{"formula": "cubic KCoO₃", "sg": "Pm3̄m", "xc": "r²SCAN", "energetic preference for ferromagnetism over the lowest-lying alternative ordering [meV per magnetic atom]": 213}
{"formula": "orthorhombic NaCaCuFeO₄", "sg": "Pmmm", "xc": "r2SCAN+U", "E_form [eV/atom]": -1.78}
{"formula": "hexagonal Zr₂Al₃Si", "sg": "P6₃/mmc", "xc": "r²SCAN", "calculated density [g/cm3]": 4.76, "cohesion energy [eV/atom]": 5.01, "total density of states (TDOS) at E_F [per eV per atom]": 0.423}
{"formula": "monoclinic ordered Cs₀.₇₅Rb₀.₂₅Sn", "sg": "Cc", "xc": "PBE0", "electronic band gap at the PBE0 level [eV]": 2.02}
{"formula": "FePtSi", "sg": "Pnma", "xc": "r²SCAN", "E_form [eV/atom]": -0.42}
{"formula": "monoclinic CuNi₂O₃", "sg": "C2/m", "xc": "r2SCAN+U", "average volume per atom [Å3/atom]": 9.4}
{"formula": "tetragonal Ta₃Os₄IrB₂", "sg": "P4/mbm", "xc": "GGA-PBE", "average volume per atom [Å3/atom]": 13.8}
{"formula": "rhombohedral CaAgBr₃", "sg": "R3̄", "xc": "HSE", "calculated minimum direct energy gap [eV]": 4.39}
{"formula": "trigonal K₂NaAlAs₂O₆", "sg": "P3̄m1", "xc": "r²SCAN", "net magnetization [Bohr magnetons per atom]": 0.00}
{"formula": "trigonal ordered Rb₁.₅Na₀.₅BeF₄", "sg": "P3̄m1", "xc": "HSE", "calculated minimum direct energy gap [eV]": 8.94, "calculated density [g/cm3]": 3.41, "energy relative to competing phases [meV/atom]": -2}
{"formula": "monoclinic TcO₂·2H₂O", "sg": "C2/m", "xc": "r2SCAN+rVV10", "maximum local magnetic moment [μ_B]": 1.64, "volume magnetization μ_0M [T]": 0.00, "energetic preference for ferromagnetism over the lowest-lying alternative ordering [meV per magnetic atom]": -101}
{"formula": "rhombohedral Zn₈(ClO₄)(NO₃)₁₅", "sg": "R3", "xc": "r2SCAN+rVV10", "bulk elastic modulus [GPa]": 18}
{"formula": "monoclinic Fe₂O(AsO₄)", "sg": "Cc", "xc": "GGA-PBEsol", "E_form [eV/atom]": -1.19}
{"formula": "CsAuP2", "sg": "C2/m", "xc": "r2SCAN+rVV10", "E_form [eV/atom]": -0.39}
{"formula": "vacancy-ordered double perovskite Rb₂PdBr₆", "xc": "HSE", "calculated VBM–CBM gap [eV]": 1.25}
{"formula": "orthorhombic Ag₂S", "sg": "P2₁2₁2₁", "xc": "r2SCANh", "net magnetization [Bohr magnetons per atom]": 0.00}
{"formula": "monoclinic KIrBr₂F₄", "sg": "C2/c", "xc": "r²SCAN", "average volume per atom [Å3/atom]": 21.1}
{"formula": "tetragonal CaCe₂Os₃Si₃", "sg": "P4/nmm", "xc": "r²SCAN", "maximum local magnetic moment [μ_B]": 0.92, "volume magnetization μ_0M [T]": 0.00, "magnitude of the spin polarisation P at the Fermi energy [%]": 0.0, "energetic preference for ferromagnetism over the lowest-lying alternative ordering [meV per magnetic atom]": -6}
{"formula": "hexagonal BaCa₂F₆", "sg": "P6₃/mcm", "xc": "r²SCAN", "average volume per atom [Å3/atom]": 18.6}
{"formula": "hexagonal ScNiPb", "sg": "P6̄2m", "xc": "r²SCAN", "calculated density [g/cm3]": 9.32, "cohesion energy [eV/atom]": 4.25, "total density of states (TDOS) at E_F [per eV per atom]": 0.29}
{"formula": "RaBaHf2O6", "sg": "P4/mmm", "xc": "HSE", "calculated minimum direct energy gap [eV]": 5.31}
{"formula": "HoV2Ru4Ge2", "sg": "P4/mmm", "xc": "GGA-PBE", "calculated density [g/cm3]": 9.43, "energy relative to competing phases [meV/atom]": -32, "total density of states (TDOS) at E_F [per eV per atom]": 0.52}
{"formula": "zircon-type NbBO₄", "xc": "r2SCAN+U", "E_form [eV/atom]": -2.90}
{"formula": "trigonal TiMoS₂", "sg": "P3̄m1", "xc": "GGA-PBE", "calculated density [g/cm3]": 5.90, "energy relative to competing phases [meV/atom]": 199, "cohesion energy [eV/atom]": 5.32, "total density of states (TDOS) at E_F [per eV per atom]": 0.66}
{"formula": "Ti4TaTc4", "sg": "I4mm", "xc": "r2SCAN+rVV10", "calculated VBM–CBM gap [eV]": 0.00}
{"formula": "CdInAsS", "sg": "R3m", "xc": "r²SCAN", "calculated density [g/cm3]": 5.13, "energy relative to competing phases [meV/atom]": 21}
{"formula": "monoclinic LiBaFeSe₃", "sg": "C2/m", "xc": "HSE", "calculated minimum direct energy gap [eV]": 2.27, "calculated density [g/cm3]": 4.61}
{"formula": "trigonal MnCo₂Ga₂", "sg": "P3̄m1", "xc": "GGA-PBE", "calculated density [g/cm3]": 7.63, "energy relative to competing phases [meV/atom]": 116, "cohesion energy [eV/atom]": 3.94, "total density of states (TDOS) at E_F [per eV per atom]": 0.61}
{"formula": "alpha-MoCl₃", "sg": "C2/m", "xc": "r2SCAN+rVV10", "calculated minimum direct energy gap [eV]": 2.47}
{"formula": "triclinic Au₄P₂S₆", "sg": "P1", "xc": "optB86b-vdW", "E_form [eV/atom]": -0.09}
{"formula": "rhombohedral La₂MgBi₂I₂", "sg": "R3̄m", "xc": "HSE", "calculated minimum direct energy gap [eV]": 1.49}
{"formula": "Ba3SiO3", "sg": "I-42m", "xc": "r²SCAN", "calculated minimum direct energy gap [eV]": 0.91}